Crystal, Symmetry, Theory, Remark, Net moment [μB per atom]
Sb2O5, Fdd2, r²SCAN, -, 0.00
Sm3Ir4Ga4, Immm, GGA-PBE, 4f moments left out, 0.00
MnFeCo4AlSi, P4/mmm, r²SCAN, -, 1.25
Pb2FeSbO6, R3, r²SCAN, -, 0.00